First-principles data

Within PBEsol on HSE06 geometries, a carbon–silicon defect pair (CO–SiHf) in hafnium dioxide [Pca2_1] (charge -1, spin 1/2, on the O site with 4 Hf at a mean 2.18 Å, about C1 symmetry, nucleus: Hf with 6 O at 2.04 to 2.25 Å and 1 C at 2.32 Å, 2.32 Å from the atom with the most spin) (remark: this charge is never the stable one; the electron may be partly the host's own; the isotropic part lacks core polarization) is found to have a Hf-177 isotropic HFCC of 33.6 MHz and a dipolar ¹⁷⁷Hf hyperfine coupling constant T (A∥ = a_iso + 2T) of 5.50 MHz.
An aluminum–yttrium defect pair (AlHf–YZr) in ordered Hf0.5Zr0.5O2 [Pc] (polar orthorhombic phase, Hf and Zr in alternate (001) planes, charge -1, spin 1/2, about C1 symmetry, nucleus: Hf with 7 O at 2.02 to 2.37 Å, 2.37 Å from the atom with the most spin) was studied in r2SCAN on HSE06 geometries (remark: this charge is never the stable one; the isotropic part lacks core polarization), where its Hf-177 isotropic HFCC equals -12.5 MHz and its dipolar ¹⁷⁷Hf hyperfine coupling constant T (A∥ = a_iso + 2T) equals -0.36 MHz.
Within hybrid DFT (HSE06), a phosphorus–titanium defect pair (PSi–TiHf) in hafnium orthosilicate [I4_1/amd] (charge -2, spin 1/2, about C1 symmetry, nucleus: Hf with 8 O at 2.10 to 2.30 Å, 3.65 Å from the atom with the most spin) (remark: hardly checked against measurements for such a metal; the isotropic part lacks core polarization) is found to have a Hf-177 isotropic HFCC of 5.23 MHz and a dipolar ¹⁷⁷Hf hyperfine coupling constant T (A∥ = a_iso + 2T) of 0.37 MHz.